Computed values

Re2FeCoSi2 (Ama2) was studied in r2SCAN meta-GGA, where its cell volume per atom equals 11.6 Å³/atom. Within r2SCAN meta-GGA, CsKSi2 (C2/c) is found to have an E_f of -0.14 eV atom⁻¹. Sr2CaNbN3 (P21/m) was studied in HSE06 hybrid DFT, where its theoretical band gap equals 1.54 eV. Within r2SCAN meta-GGA, Ba2LuWO6 (Fm-3m) is found to have a net magnetization of 0.10 μB per atom. CsAg2TaS4 (I-42m) was studied in r2SCAN+rVV10, where its cell volume per atom equals 26.0 Å³/atom. Within GGA-PBE, LiMgRhPd (F-43m) is found to have an E_f of -0.38 eV atom⁻¹. Within r2SCAN+D4, NCl3 (Cmc21) is found to have a volumetric mass density of 2.07 g cm⁻³ and a formation energy with respect to competing phases of 529 meV/atom. When NCl3 (Pnma) is measured, the density is 2.05 g/cm³ (single crystal, measured density). CuSnF6 (P-1) was studied in GGA-PBE, where its theoretical Eg^dir equals 0.43 eV. Mn3Cr2S6 (P-3m1) was studied in r2SCAN meta-GGA, where its E_f equals -1.01 eV atom⁻¹. Ir3Al4Si3 (Im-3m) was studied in GGA-PBE, where its cell volume per atom equals 16.1 Å³/atom. calcium magnesium silicide (Pnma) was studied in GGA-PBE, where its bulk modulus B equals 50 GPa. Within r2SCAN+rVV10, MnBr2 (P2/m) is found to have a volumetric mass density of 4.64 g cm⁻³, a formation energy with respect to competing phases of 31 meV/atom and a cohesive energy of the solid of 3.33 eV atom⁻¹. In the lab, MnBr2 (P-3m1) shows a density of 4.385 g/cm³ (298 K, specific gravity 25/4 C) and a cohesive energy of 209.4 kcal/mol, or 3.027 eV per atom (experimental atomization energy per formula unit).